Simulation summary

Crystal; Symmetry; Case; Theory; Remark; net magnetic moment μ [Bohr magnetons per atom]
Sc3Ir2Co(10-10) surface; P-3m1; 11.6 Å film; r2SCAN; -; 0.21
Pt2Ni(001) surface; I4/mmm; 11.0 Å film; rVV10; -; 0.57
ferrous pyrophosphate(010) surface; C2/m; 4.0 Å film; optPBE-vdW; -; 0.73
MnCrCo2Ge2; C2/m; -; N12; -; 0.90
Ni8Sb(101) surface; I4/mmm; 12.9 Å film; PBEsol; -; 0.27
YFe4Ge2(100) surface; P42/mnm; 3.6 Å film; r2SCAN; -; 1.28
Co3Pd2Ni3(11-20) surface; R3m; 5.1 Å film; PBEsol; -; 1.03
Pt8Ni; I4/mmm; -; optB88-vdW; doubtful; 0.23